At the LDA level, a neutral yttrium vacancy defect in YSeF [Pnma, #62] (supercell size: 24 atoms, reference: pure elements) (remark: doubtful: it includes the strain energy of another functional's geometry) shows an E<sub>form</sub> of 8.5 eV. According to r2SCAN+SOC, tin replacing platinum in A15 Cr<sub>3</sub>Pt (with 25% tin) has a DOS within ~0.4 eV of E<sub>F</sub> of 1.090 states/eV per atom. According to rMS-RPBEl, ScAuAl [P-62c] (remark: doubtful: it includes the strain energy of another functional's geometry) has a formation energy of -0.9 eV/atom. At the PBEsol+DMFT level, gold replacing gallium in V<sub>2</sub>GaC MAX phase (substituted fraction x = 1/8) shows a largest screened d-shell local moment in the paramagnetic phase of 0.168 Bohr magnetons and a highest instantaneous on-site magnetic moment of the d electrons of 1.796 Bohr magnetons. According to DD-r2SCANH, Bi substituting for Sn in ZnIn2SnO6 [R3] (1 in 7) (remark: doubtful) has a net spin magnetization integrated over the cell of 1 Bohr magnetons. According to r2SCAN, La<sub>2</sub>NTe [P4/nmm, #129] has an atomic volume of 27 Å³/atom. According to PBEsol, Hf<sub>5</sub>C<sub>4</sub>N(001) surface [I4/m, #87] (4.6-Å-thick slab) has a DOS within ~0.2 eV of E<sub>F</sub> of 0.296 states/eV per atom. At the r2SCAN level, Y3LuSi4 [Cm] shows a density ρ of 5.386 g/cm³, a nearest-neighbor distance averaged over all atoms of 2.691 Å, a unit-cell parameter a of 8.561 Å, a b of 12.56 Å, a cell parameter along the c axis of 6.704 Å and a lattice angle β of the conventional cell of 108.6 deg.